First-principles data

Calculations on HgTe in F-43m (temperature: 300) with GGA-PBEsol yield a 4ph share of the total scattering rate of heat-carrying phonons in a PBEsol phonon BTE calculation at room temperature of 65.0 % and a PBEsol BTE phonon MFP at 50% thermal conductivity accumulation at room temperature of 89.6 nm. Calculations on CoCr2O4 spinel (temperature: 300) with GGA-PBEsol yield a 4ph share of the total scattering rate of heat-carrying phonons in a PBEsol phonon BTE calculation at room temperature of 4.8 % and a PBEsol BTE phonon MFP at 50% thermal conductivity accumulation at room temperature of 158.1 nm. Calculations on Mg3NiO4 in Pm-3m (temperature: 300, grain: 20) with GGA-PBEsol yield a 4ph share of the total scattering rate of heat-carrying phonons in a PBEsol phonon BTE calculation at room temperature of 8.1 % and a PBEsol BTE phonon MFP at 50% thermal conductivity accumulation at room temperature of 148.7 nm. Calculations on kesterite Ag2ZnSnTe4 (temperature: 300) with GGA-PBEsol yield a 4ph share of the total scattering rate of heat-carrying phonons in a PBEsol phonon BTE calculation at room temperature of 26.0 % and a PBEsol BTE phonon MFP at 50% thermal conductivity accumulation at room temperature of 118.4 nm. With GGA-PBEsol, we obtain for Mo3Se3Br in R-3 (temperature: 300) a 4ph share of the total scattering rate of heat-carrying phonons in a PBEsol phonon BTE calculation at room temperature of 2.3 % and a PBEsol BTE phonon MFP at 50% thermal conductivity accumulation at room temperature of 70.7 nm. With GGA-PBEsol, we obtain for CuHg2AlTe4 in I-4 (temperature: 300, grain: 20) a 4ph share of the total scattering rate of heat-carrying phonons in a PBEsol phonon BTE calculation at room temperature of 26.9 % and a PBEsol BTE phonon MFP at 50% thermal conductivity accumulation at room temperature of 143.3 nm. Calculations on orthorhombic Ni3(AsO4)2 (temperature: 300, grain: 50) with GGA-PBEsol yield a 4ph share of the total scattering rate of heat-carrying phonons in a PBEsol phonon BTE calculation at room temperature of 3.0 % and a PBEsol BTE phonon MFP at 50% thermal conductivity accumulation at room temperature of 81.7 nm. With GGA-PBEsol, we obtain for Zr3RhO in Cmcm (temperature: 300) a 4ph share of the total scattering rate of heat-carrying phonons in a PBEsol phonon BTE calculation at room temperature of 5.0 % and a PBEsol BTE phonon MFP at 50% thermal conductivity accumulation at room temperature of 39.9 nm. With GGA-PBEsol, we obtain for NdGaSb2 in I-42d (temperature: 300) a 4ph share of the total scattering rate of heat-carrying phonons in a PBEsol phonon BTE calculation at room temperature of 9.9 % and a PBEsol BTE phonon MFP at 50% thermal conductivity accumulation at room temperature of 13.7 nm.